First-principles data

## Ge [Fd-3m], substitutional P on the Ge site at the (111) intrinsic stacking fault, charge 0, with its carrier, as in a heavily doped crystal
r2SCAN (VASP) results
Bader charge on P at the site closest to the fault plane: -0.6 e
minimum P–Ge separation for the site nearest the fault plane: 2.428 Å
off-site shift Δr(P) at the site closest to the fault: 0.01 Å
QTAIM charge of P at a site remote from the fault: -0.6 e
minimum P–Ge distance far from the fault plane: 2.431 Å
off-center displacement of P far from the fault: 0.00 Å